Calculated properties

With r²SCAN+rVV10, we obtain for a Rh adatom on bare GaN(10-10) a d_min(adatom–N) at the saddle point of the lowest-energy hopping path of 2.02 Å, a height h at the TS of the most favorable hop, above the top atom of the clean surface of 1.79 Å, a Bader charge in the transition state (TS) of the easiest hop of 0.09 e and an absolute value of the Hirshfeld-projected spin moment on the adatom, easiest-hop TS of 0.99 μ_B.